Computed values

- the reaction Ru(PhEt)(chd)* → Ru(chd)* + PhEt* on Ru(0001) precovered with 3.8 NH per nm², 1.59 nm² cell, PhEt: ethylbenzene, chd: 1,3-cyclohexadiene: RPBE//rev-vdW-DF2 (remark: the reactant is unbound in this method, so this means little) barrier height from the adsorbed reactant to the transition state 1.30 eV
- splitting of surface-bound CH₂CCH₂ into surface-bound CH₂CCH and one hydrogen adatom on the molybdenum/silicon-terminated (110) face of tetragonal MoSi₂: optB88-vdW//rev-vdW-DF2 (remark: the same calculation in rev-vdW-DF2 missed its lab check) barrier height from the adsorbed reactant to the transition state 0.61 eV, TS energy vs. gas-phase reactant -1.71 eV
- reaction TiI4* → TiI3* + I* on Al-terminated γ-TiAl(110) precovered with 17.5 Al per nm², cell cross-section 1.37 nm^2: RPBE//rev-vdW-DF2 (remark: an adsorbed state may be short-lived; it may split as it lands; DFT didn't follow the whole path) barrier height from the adsorbed reactant to the transition state 0.03 eV
- surface reaction CH₃CH₂OH_ads → CH₃CH₂O_ads + H_ads on Mo(110) with 1.8 × 10¹⁴ cm⁻² of preadsorbed CH₂CHCHCH₂, cell cross-section 1.12 nm^2: RPBE//rev-vdW-DF2 (remark: the layer has a lower arrangement that the search missed) barrier height from the adsorbed reactant to the transition state 0.34 eV, ETS − E(separately adsorbed products) 1.76 eV, ΔETS relative to the clean surface (gas-phase reference for both) 0.23 eV